First-principles data

At the CCSD(T)//ωB97X-D3(BJ) level, the gas-phase dissociative ionization e⁻ + GaH2(OMe) → GaH2⁺ + OCH3 + 2 e⁻ (remark: not checked against measurements) shows a thermochemical threshold E_th(0 K) of 11.13 eV.

According to CCSD(T)//ωB97X-D3(BJ), the electron-attachment-induced cleavage of vapor-phase SeO2F2 into neutral SeO2F and the atomic fluorine anion (remark: not checked against measurements) has a thermochemical threshold E_th(0 K) of 0.17 eV.

According to ωB97M-V//ωB97X-D3(BJ), the gas-phase dissociative electron attachment e⁻ + nOctSH → CH2CH2CH2CH2CH2CH2SH⁻ (rearranged) + C2H5 (parent molecule: 1-octanethiol) (remark: not checked against measurements) has a thermochemical threshold E_th(0 K) of 1.17 eV.

At the B2GP-PLYP-D3(BJ)//ωB97X-D3(BJ) level, dissociative electron attachment to gas-phase SiHFBr2 yielding SiHBr2⁻ + F (remark: not checked against measurements) shows a thermochemical threshold E_th(0 K) of 3.96 eV.

According to B2GP-PLYP-D3(BJ)//ωB97X-D3(BJ), the gas-phase dissociative electron attachment e⁻ + i-C4H10 → iPr + CH3⁻ (parent molecule: isobutane) (remark: not checked against measurements) has a thermochemical threshold E_th(0 K) of 3.63 eV.

According to B2GP-PLYP-D3(BJ)//ωB97X-D3(BJ), dissociative electron ionisation of an isolated MoI5 molecule into MoI4⁺, atomic iodine and 2 outgoing electrons (remark: not checked against measurements) has a thermochemical threshold E_th(0 K) of 8.62 eV.

According to ωB97M-V//ωB97X-D3(BJ), dissociative electron ionisation of an isolated ZnBrI molecule into ZnBr⁺, atomic iodine and 2 outgoing electrons (remark: not checked against measurements) has a thermochemical threshold E_th(0 K) of 11.81 eV.

At the ωB97M-V//ωB97X-D3(BJ) level, the gas-phase ion-pair formation e⁻ + Zr(NMe2)(OH) → Zr(OH)⁺ + NMe2⁻ + e⁻ (remark: not checked against measurements; a ground state's spin is unsure; spin-contaminated) shows a thermochemical threshold E_th(0 K) of 9.42 eV.